Calculated properties

W2CoB2 (Immm), (100) top surface, current in that plane and perpendicular to [010], single crystal with fully diffuse surfaces
functional: r2SCAN + a Boltzmann size-effect model
remark: not checked against measurements; its bulk resistivity comes from a calculation that missed its lab check
line resistivity at 295 K (5 nm CD, aspect ratio 1): 58.8 μΩ cm
line resistivity at 295 K (10 nm CD, aspect ratio 1): 41.0 μΩ cm
line resistivity at 295 K (20 nm CD, aspect ratio 1): 32.4 μΩ cm